Calculated properties

Q: What does r2SCAN ΔSCF on HSE06 geometries give for a Ge atom (bonded to 1 Si at 2.42 Å and 2 Ge at 2.48 to 2.53 Å; 2.0 Å from the defect's centre; 1.8 Å into the Si0.5Ge0.5 from the interface) at a Si vacancy (charge -2; 0.7 Å into the Si0.5Ge0.5 from the interface) in a stack of fully strained Si₀.₅Ge₀.₅ epilayer on (001)-oriented silicon (remark: atoms' shifts narrowly missed their lab check; one small model of the interface; not converged with the cell's size)?
A: The ΔEB(Ge 2p) with respect to the mean EB inside the Si₀.₅Ge₀.₅ without the defect is -1.00 eV.

Q: What does PBEsol ΔSCF on r2SCAN geometries give for Au on Ge's site in diamond-cubic Ge [Fd-3m] (at the measured lattice, charge -1, atom: Ge with 3 Ge at 2.41 to 2.47 Å and 1 Au at 2.45 Å, 2.5 Å from the defect) (remark: such values missed their lab check; the ground state's spin is unsure; one k-point can split like atoms by about 0.3 eV; less sure, as charge may have moved towards the hole)?
A: The Ge 2p XPS chemical shift relative to the defect-free host is -0.41 eV.

Q: What does PBEsol ΔSCF on r2SCAN geometries give for Ge on C's site next to interstitial C in C [Fd-3m] (charge -2, atom: Ge with 5 C at 1.80 to 2.05 Å, part of the defect) (remark: such values missed their lab check; one k-point can split like atoms by about 0.3 eV)?
A: The Ge 2p binding energy minus that of germanium substituting for carbon in charge state 0 is -2.59 eV.